GGA-PBEsol predicts that the band of the antisymmetric deformation of CH3 bonded to C (mixed with the scissor of CH2 bonded to C and N; antisymmetric deformation of CH3 bonded to N; 7 modes per cell) at the reacting site after the step O-H* + Hf(NEtMe)4 → O-Hf(NEtMe)3* + HNEtMe on dimerized Si(100)-(2×1) slab with one Si–OH and one Si–H bond per dimer (all Si–OH on the same side of the row) (supercell cross-section 1.2 nm²) (remark: the product may have lower forms) has a harmonic wavenumber (intensity-weighted mean) of 1409 cm-1. r²SCAN+rVV10 predicts that the band of the antisymmetric deformation of CH3 bonded to C (2 modes per cell) at the reacting site after the step O-H* + Ru(EtCp)(dmpd) → O-Ru(EtCp)* + Hdmpd (dmpd = 2,4-dimethylpentadienyl) on α-cristobalite SiO2(101) with 4.9 single silanols per nm² (1.6 nm² cell) (remark: such values missed their lab check in r2SCAN+rVV10; the product may have lower forms) has a harmonic wavenumber (intensity-weighted mean) of 1494 cm-1 and a harmonic wavenumber with D in place of H of 1074 cm-1. HSE06 at r²SCAN's lattice predicts that the complex formed by an interstitial hydrogen atom and a substitutional phosphorus impurity at the silicon site in beta-Si3N4 (space group P6_3/m) (charge -2, C1 symmetry, local vibrational mode: the highest of 2, mainly a stretch of N-H) has a harmonic wavenumber of 3364 cm-1.